Simulation summary

thermally driven ALD of NiSi on nickel/silicon-terminated NiSi(111), dosing the diazadiene complex [Ni(iPr-dad)2] and then Si<sub>2</sub>H<sub>6</sub>, doses: 10 Pa for 2 s then 100 Pa for 10 s, with 5 s purges, iPr-dad: 1,4-diisopropyl-1,4-diazabutadiene
functional: a mean-field microkinetic model on rev-vdW-DF2 (worse than guessing on published processes)
remark: this model missed its lab check; growth from the precursor alone may be false; the model has no sink for the precursor's carbon, so any that stays limits growth; no growth of NiSi, with solid SiC favoured; that may be false, as this functional puts deposition too far uphill
net Ni growth per cycle (400 °C): 0.00 atoms/nm²
net Si growth per cycle (400 °C): 0.00 atoms/nm²